DFT results

According to transition-state theory on optB88-vdW//r2SCAN+rVV10 (no better than guessing on published processes), the initial uptake of tricarbonyl(1,3-cyclohexadiene)ruthenium after the inhibitor butanal (100 Pa; a full layer wherever it stays) on clean Ru(0001) vs. methylated amorphous SiO$_2$ as a proxy for SiOCH, with Si-CH$_3$ and OH densities of 2.8 and 1.4 nm⁻² (precursor pressure of 10 Pa) (remark: r2SCAN+rVV10 missed its lab check on sticking probabilities; first steps on ideal surfaces, not a film's selectivity; one patch of a glass that a learned potential made; the limits are for a further step that takes 1 s or no time; the slab may have a lower form; this approach missed its lab check on selectivity; uptake on Ru(0001) may be too high) has a lower bound on the base-10 logarithm of the uptake rate on Ru(0001) relative to SiOCH at 150 °C of 0.1, a lower bound on the base-10 logarithm of the uptake rate on Ru(0001) relative to SiOCH at 250 °C of -0.2, a lower bound on the base-10 logarithm of the uptake rate on Ru(0001) relative to SiOCH at 350 °C of -0.4, an upper limit of log10 of the uptake rate on Ru(0001) over that on SiOCH at 150 °C of 1.7, an upper limit of log10 of the uptake rate on Ru(0001) over that on SiOCH at 250 °C of 1.7 and an upper limit of log10 of the uptake rate on Ru(0001) over that on SiOCH at 350 °C of 1.0.